| Compound | Case | Theory | Remark | Energy change on moving the solute from a substitutional site in bulk Ru to the segregation site [eV] |
|---|---|---|---|---|
| hcp Ru Σ13 (31-40)[0001] symmetric tilt grain boundary containing F | substitutional at the most open Ru site, one solute per 0.83 nm² | r2SCAN | this method missed its lab check | -1.42 |